First-principles data

Compound	Functional	Remark	Result
a single Ti adatom on Cu(110) under 1.5% of biaxial compression	transition-state theory on RPBE with r²SCAN+rVV10's prefactor	not checked against measurements	hopping rate per path in the easiest direction at 25 °C 6.8e+09 s⁻¹; hopping rate per path in the easiest direction at 100 °C 2.3e+10 s⁻¹; hopping rate per path in the easiest direction at 250 °C 9e+10 s⁻¹
single Cr adatom on the Rh(100) surface	transition-state theory on PBEsol with r²SCAN+rVV10's prefactor	the same calculation in r2SCAN+rVV10 missed its lab check on barriers; functionals disagree on its spin	hopping rate per path in the easiest direction at 25 °C 0.44 s⁻¹; hopping rate per path in the easiest direction at 100 °C 170 s⁻¹; hopping rate per path in the easiest direction at 250 °C 160000 s⁻¹; hopping rate per path in the easiest direction at 400 °C 7e+06 s⁻¹